DFT results

- TaSnS4 (space group P2/m), sheet, 1 layer: PET-OMAD-S (machine-learned potential) (remark: doubtful: it includes the strain energy of another functional's geometry) formation energy -0.72 eV/atom
- rutile MgF2 (space group P42/mnm), (001) surface, 7.5 Å film: r²SCAN+D3(BJ) ionization potential 8.16 eV